## reaction SiH2I2* → SiH2I* + I* on Si-terminated tetragonal MoSi2(112) precovered with 3.6 (Cp) per nm², in-plane cell area 1.65 nm²
RPBE//rev-vdW-DF2 results
remark: the layer rearranges into a higher form than its reference, and a lower one may exist; the search may have missed a lower arrangement of the layer; the reactant is unbound in this method, so this means little
ETS − EIS, with the adsorbed reactant as initial state: 1.98 eV

## reaction Hf(N(CH3)2)Cp(NH)* → HfCp(NH)* + N(CH3)2* on Hf/N-terminated HfN(100)
optB88-vdW//rev-vdW-DF2 results
remark: the same calculation in rev-vdW-DF2 missed its lab check
ETS − EIS, with the adsorbed reactant as initial state: 1.32 eV

## reaction Mo(CH2CHCH2)Cp(CO)2* → Mo(CH2CHCH2)(CO)2* + (Cp)* on Mo(321) precovered with 6.6 CO per nm², in-plane cell area 1.67 nm²
rev-vdW-DF2 results
remark: this method missed its lab check on clean surfaces' barriers; an adsorbate's ring lies on the surface, and has nearly left its metal; the barrier may be far too high, as the path may not begin at the reactant's lowest pose; the path may rise further; only an estimate, as no saddle converged
ETS − EIS, with the adsorbed reactant as initial state: 3.06 eV

## the reaction N2H4* → NH2NH* + H* on Ru(0001) precovered with 1.3 cod per nm², 1.59 nm² cell, cod: 1,5-cyclooctadiene
RPBE//rev-vdW-DF2 results
ETS − EIS, with the adsorbed reactant as initial state: 0.88 eV
reverse activation barrier from the separately adsorbed products: 1.48 eV

## acetylacetonate release SiI₂OC(CH₃)(CHC(CH₃)(O))* → acac* + SiI₂* on mixed Co/Si-terminated CoSi₂(110), acac: acetylacetonate
optB88-vdW//rev-vdW-DF2 results
remark: the same calculation in rev-vdW-DF2 missed its lab check
ETS − EIS, with the adsorbed reactant as initial state: 0.41 eV

## reaction Mo(PF₃)* → Mo* + PF₃* on Mo/N-terminated β-Mo₂N(001)
optB88-vdW//rev-vdW-DF2 results
remark: the same calculation in rev-vdW-DF2 missed its lab check; further bonds break past the saddle; the top lies below the separated reactants or products
ETS − EIS, with the adsorbed reactant as initial state: 0.19 eV

## *CHCHCHCHCHC → *CHCCHCHCHC + *H over Pt(111)
optB88-vdW//rev-vdW-DF2 results
remark: the same calculation in rev-vdW-DF2 missed its lab check
ETS − EIS, with the adsorbed reactant as initial state: 0.81 eV

## *CH₂CHCH(CH₂)O → *CH₂CHCHCH₂ + *O over Ir(100)
optB88-vdW//rev-vdW-DF2 results
remark: the same calculation in rev-vdW-DF2 missed its lab check
ETS − EIS, with the adsorbed reactant as initial state: 0.64 eV

## the reaction SiH3Cl* → SiH3* + Cl* on Co/Si-terminated CoSi(100) precovered with 8.5 Cl per nm², 1.17 nm² cell
rev-vdW-DF2 results
remark: this method missed its lab check on clean surfaces' barriers; the surface itself rearranges; an adsorbed state may be short-lived; the saddle has no imaginary mode on a rigid slab; the layer rearranges into a higher form than its reference, and a lower one may exist
ETS − EIS, with the adsorbed reactant as initial state: 3.25 eV

## reaction Ru(acac)2(CO)2* → Ru(acac)2(CO)* + CO* on Al-terminated RuAl(100) precovered with 14.9 Al per nm², 1.61 nm² cell, acac: acetylacetonate
rev-vdW-DF2 results
remark: this method missed its lab check on clean surfaces' barriers; the program warned about an electronic state; an adsorbed state may be short-lived; the layer is metastable
ETS − EIS, with the adsorbed reactant as initial state: 0.94 eV

## reaction Rh(acac)(CO)2* → Rh(acac)(CO)* + CO* on Rh(211) precovered with 1.7 acac per nm², 1.78 nm² cell, acac: acetylacetonate
RPBE//rev-vdW-DF2 results
ETS − EIS, with the adsorbed reactant as initial state: 1.35 eV

## the reaction Ni(tmeda)Cl* → NiCl* + tmeda* on Ni/Si-terminated NiSi(010) (axes b < a < c), tmeda: tetramethylethylenediamine
rev-vdW-DF2 results
remark: this method missed its lab check; the saddle has no imaginary mode on a rigid slab; the surface itself rearranges
ETS − EIS, with the adsorbed reactant as initial state: 0.33 eV

## the reaction Ni(iPr-amd)2* → Ni(iPr-amd)* + iPr-amd* on Al-terminated Ni2Al3(10-11), iPr-amd: N,N'-diisopropylacetamidinate
RPBE//rev-vdW-DF2 results
ETS − EIS, with the adsorbed reactant as initial state: 0.47 eV
transition-state energy relative to the gas-phase reactant: -1.61 eV

## H₂(ads) → 2 H(ads) on Si-terminated TaSi₂(10-12), Si precoverage 11.8 nm⁻², in-plane cell area 1.53 nm²
r2SCAN+rVV10//rev-vdW-DF2 results
remark: the same calculation in rev-vdW-DF2 missed its lab check on clean surfaces' barriers
ETS − EIS, with the adsorbed reactant as initial state: 0.52 eV
reverse activation barrier from the separately adsorbed products: 1.85 eV
transition-state energy relative to the gas-phase reactant: 0.46 eV

## loss of one H atom from adsorbed CH₃CH₂CH₂ to the surface, forming CH₃CH₂CH* and H*, on Si-terminated Mo₅Si₃(110)
optB88-vdW//rev-vdW-DF2 results
remark: the same calculation in rev-vdW-DF2 missed its lab check; the barrier may be too low, as DFT didn't follow the whole path
ETS − EIS, with the adsorbed reactant as initial state: 0.80 eV

## reaction Zr(cyclo[CCHCHCHCH])(Cp)* → Zr(Cp)* + cyclo[CCHCHCHCH]* on Si-terminated ZrSi2(021) (axes c < a < b)
rev-vdW-DF2 results
remark: this method missed its lab check
ETS − EIS, with the adsorbed reactant as initial state: 1.82 eV